hexagonal La₃RhPd₂Sn₃ in P6̄2m by r2SCAN -> D(EF) 0.34 per eV per atom
tetragonal Pd₁₄GaAl in P4/mmm by r2SCAN -> D(EF) 0.98 per eV per atom
Sc5Rh2In4 in Pbam by r2SCAN -> D(EF) 0.45 per eV per atom
tetragonal BaCu₄Al₈ in I4/mmm by r2SCAN -> D(EF) 0.23 per eV per atom
tetragonal LaMnAgSi₂ in I4̄m2 by r2SCAN -> D(EF) 0.40 per eV per atom
monoclinic La₅Ni₅Zn₂ in C2/m by r2SCAN -> D(EF) 0.56 per eV per atom
trigonal LaInGa in P3m1 by r2SCAN -> D(EF) 0.49 per eV per atom
L21 TmAu₂In by r2SCAN -> D(EF) 0.39 per eV per atom
monoclinic HfTiSi₂ in P2₁/m by r2SCAN -> D(EF) 0.23 per eV per atom
orthorhombic Y₅GeSe₄ in Immm by r2SCAN -> D(EF) 0.38 per eV per atom
Hf2Ti4In2C in Immm by r2SCAN -> D(EF) 0.60 per eV per atom
tetragonal La₈Pd₅Pt in I4̄ by r2SCAN -> D(EF) 1.04 per eV per atom
monoclinic Cr₂PdAu₆ in C2/m by r2SCAN -> D(EF) 0.31 per eV per atom
monoclinic Ca₈Ga₂Si in C2/m by r2SCAN -> D(EF) 0.38 per eV per atom
monoclinic Ba₄Rh₂Ag₅ in P2/m by r2SCAN -> D(EF) 0.55 per eV per atom
cubic Nb₆RuIr in Pm3̄ by r2SCAN -> D(EF) 0.53 per eV per atom